First-principles data

rev-vdW-DF2 predicts that Cu(111) with adsorbed CHCHCCH has a d(C_ads–Cu_surf), shortest of 2.00 Å, an intramolecular C–H bond length of the adsorbed species of 1.10 Å and a r_max(C–C), adsorbate-internal bonds of 1.43 Å.